| compound | system | functional | remark | change in adsorption energy from the clean surface (positive if weaker) [eV] |
|---|---|---|---|---|
| H2O2 adsorbed on Ir(111) precovered with 2.5 Me-amd per nm² | 1.61 nm² cell, Me-amd: N,N'-dimethylacetamidinate | rev-vdW-DF2 | this method missed its lab check on clean surfaces; the clean surface's cell may differ in width; it binds differently on the clean surface | -0.21 |
| HI on Ru(0001) with preadsorbed ethylbenzene (1.3 molecules/nm²) | 1.59 nm² cell, PhEt: ethylbenzene | rev-vdW-DF2 | this method missed its lab check on clean surfaces; an adsorbed state may be short-lived; the clean surface's cell may differ in width | -0.02 |
| Si2Cl6 on the Si-terminated (110) surface of Mo3Si precovered with 7.4 Cl/nm² | slab area 1.35 × 10⁻¹⁴ cm² per cell | rev-vdW-DF2 | this method missed its lab check on clean surfaces; it binds differently on the clean surface | 0.21 |
| Rh(CH2CHCH2)3 adsorbed on Rh(111) precovered with 12.7 H per nm² | 1.57 nm² cell | RPBE//rev-vdW-DF2 | the same calculation in rev-vdW-DF2 missed its lab check on clean surfaces; an adsorbed state may be short-lived; it may split as it lands; it binds differently on the clean surface | -0.02 |
| HI adsorbed on Mo(110) precovered with 2.3 (Cp) per nm² | 1.75 nm² cell | r²SCAN+rVV10//rev-vdW-DF2 | the same calculation in rev-vdW-DF2 missed its lab check on clean surfaces; an adsorbed state may be short-lived; the clean surface's cell may differ in width | 0.04 |
| SiH3N(CH3)2 adsorbed on Ru/Si-terminated CsCl-type RuSi(110) precovered with 4.1 N(CH3)2 per nm² | 0.97 nm² cell | RPBE//rev-vdW-DF2 | the same calculation in rev-vdW-DF2 missed its lab check on clean surfaces; the surface itself rearranges; the layer rearranges into a higher form than its reference, and a lower one may exist; a pose with a barely broken bond is lower; an adsorbed state may be short-lived; it may split as it lands | 1.71 |
| Si2H6 on the Si-terminated (10-12) surface of TaSi2 precovered with 9.2 Cl/nm² | slab area 1.53 × 10⁻¹⁴ cm² per cell | optB88-vdW//rev-vdW-DF2 | the same calculation in rev-vdW-DF2 missed its lab check on clean surfaces; the surface itself rearranges; the layer rearranges into a lower form than its reference; it may split as it lands; an adsorbate has partly split; may include a further rebuilding of the surface; the layer is metastable; it binds differently on the clean surface | 0.78 |
| atomic H adsorbed on Al/Ni-terminated NiAl(110) precovered with 1.2 iPr-amd per nm² | 1.64 nm² cell, iPr-amd: N,N'-diisopropylacetamidinate | rev-vdW-DF2 | this method missed its lab check on clean surfaces; the clean surface's cell may differ in width | -0.06 |
| SiH3Cl adsorbed on Si-terminated tetragonal MoSi2(112) precovered with 3.6 (Cp) per nm² | slab area 1.65 × 10⁻¹⁴ cm² per cell | RPBE//rev-vdW-DF2 | the same calculation in rev-vdW-DF2 missed its lab check on clean surfaces; the search may have missed a lower arrangement of the layer; the clean surface's cell may differ in width | 0.09 |
| SiH3CH3_ad on the NiSi(111) facet terminated by both Ni and Si and already bearing Cl adatoms at an areal density of 6.9 nm⁻² | slab area 1.16 × 10⁻¹⁴ cm² per cell | optB88-vdW//rev-vdW-DF2 | the same calculation in rev-vdW-DF2 missed its lab check on clean surfaces; it binds differently on the clean surface | -0.03 |